Computed values

Crystal & Space group & Case & Method & Remark & Result \\
\hline
PtNi$_{3}$GeSi$_{3}$ & Pm & +1.5% biaxial strain parallel to (001), zero out-of-plane strain & DFT-PBEsol & - & N(E) within ~0.2 eV of E$_{F}$ 0.288 states/eV per atom; E$_{strain}$ 7.190 meV atom⁻¹; direction-averaged in-plane stress σ$_{ip}$ (positive for tension) 5.741 GPa \\
MgZrH6 & R-3m & - & WC & doubtful: the k-mesh, or the interpolation on it, may be too coarse & N(E) within ~0.2 eV of E$_{F}$ 0.040 states/eV per atom \\
FeNiP$_{2}$Br$_{2}$ & Pm & biaxially strained by -1.2% in the (001) plane & DFT (LDA) & - & N(E) within ~0.2 eV of E$_{F}$ 0.539 states/eV per atom \\
AlCu & Pm-3m & pressure: 2 GPa & optB86b-vdW & - & N(E) within ~0.2 eV of E$_{F}$ 0.325 states/eV per atom \\
FeTaS4 & P-6m2 & +4.5% biaxial strain in the (0001) plane, other dimensions held & WC & - & N(E) within ~0.2 eV of E$_{F}$ 0.701 states/eV per atom; spin polarisation in the vicinity of the Fermi level -22.47 %; maximum atom-resolved spin moment 1.750 Bohr magnetons \\
Ni$_{3}$AgIn$_{6}$ & P3m1 & -3.6% biaxial strain parallel to (11-20), zero out-of-plane strain & DFT-PBE & - & N(E) within ~0.2 eV of E$_{F}$ 0.246 states/eV per atom \\
Ag$_{3}$Cu$_{3}$Sn$_{2}$ & Pmm2 & -3% biaxial strain parallel to (001), zero out-of-plane strain & DFT (LDA) & doubtful: the k-mesh, or the interpolation on it, may be too coarse & N(E) within ~0.2 eV of E$_{F}$ 0.254 states/eV per atom \\
NiSi & Pmmn & -2.25% uniaxial strain along [100] & LDA (VWN) & - & N(E) within ~0.2 eV of E$_{F}$ 0.271 states/eV per atom; mean magnitude of the group velocity on the Fermi surface 5.806 10⁵ m/s \\